LaHfNbO<sub>5</sub> (Pbca, No. 61) was studied in DFT-r2SCAN, where its net moment equals 0.0 μB/atom. Within DFT-HSE06, Ti<sub>2</sub>VO<sub>6</sub> (P4<sub>2</sub>/mnm, No. 136) is found to have a calculated band gap of 2.8 eV. CaMnO3 (Pnma) was studied in r2SCAN+U, where its density equals 4.61 g/cm³ and its energy above competing phases equals 12 meV/atom. Within DFT-r2SCAN, LuScCr<sub>4</sub>Si<sub>4</sub> (C2/m, No. 12) is found to have a density of 5.62 g/cm³, an energy above competing phases of 3 meV/atom, a cohesive energy of 4.60 eV/atom and a states at Fermi level of 0.44 per eV per atom. Within DFT-r2SCAN, Ru<sub>2</sub>CrGa (Fm-3m, No. 225) is found to have a largest atomic moment of 1.93 μB, a magnetisation of 0.00 T, a size of the spin polarisation at Fermi level of 0.00 % and a lead of parallel spins over the best other order of -13 meV per magnetic atom. Within r2SCAN+U, NiFe<sub>2</sub>SiO<sub>6</sub> (P2/c, No. 13) is found to have a largest atomic moment of 3.95 μB, a magnetisation of 0.22 T and a lead of parallel spins over the best other order of -149 meV per magnetic atom. Within DFT-r2SCAN, V<sub>5</sub>Mn<sub>2</sub>Zn<sub>3</sub> (Pmma, No. 51) is found to have an energy of formation of -0.1 eV/atom. PbZr<sub>3</sub>O<sub>2</sub> (P6<sub>3</sub>/mmc, No. 194) was studied in r2SCAN+rVV10, where its energy of formation equals -1.8 eV/atom. Within DFT-r2SCAN, CoPt<sub>4</sub>Be<sub>3</sub> (I4/mmm, No. 139) is found to have a shear modulus of 81.4 GPa and a Young's modulus of 217 GPa. NbMn<sub>4</sub>P<sub>2</sub> (P4<sub>2</sub>/mnm, No. 136) was studied in DFT-r2SCAN, where its gain of a spin spiral over the lowest collinear order equals 0.0 meV per magnetic atom, its angle from collinear of the spiral's nearest spins that turn equals 0.00 ° and its twist of the spin spiral equals 0 ° per nm. Within DFT-r2SCAN, PtAgC (P-3, No. 147) is found to have a net moment of 0.0 μB/atom. Sn<sub>2</sub>BiF (P4/nmm, No. 129) was studied in r2SCAN+rVV10, where its density equals 8.11 g/cm³, its energy above competing phases equals 255 meV/atom, its cohesive energy equals 3.25 eV/atom and its states at Fermi level equals 0.45 per eV per atom.